Computed values

We ran r2SCAN on hexagonal niobium diboride (-0.8% (101̄0) biaxial strain) and found that its c-axis lattice parameter is 3.295 angstrom, its ρ is 6.949 g/cm3, its average distance from each atom to its closest neighbor is 1.997 angstrom, its minimum distance from Nb to its nearest neighbors is 2.428 angstrom, its distance from niobium to the furthest atom in its first coordination sphere is 2.439 angstrom and its perpendicular strain ε_⊥ along the (101̄0) normal is 0.421 %. When unstrained NbB2 (hexagonal, P6/mmm) is measured, the density is 6.97 g/cm³. When unstrained NbB2 (ε, AlB2 type, P6/mmm) is measured, a = 3.089, c = 3.3 Å.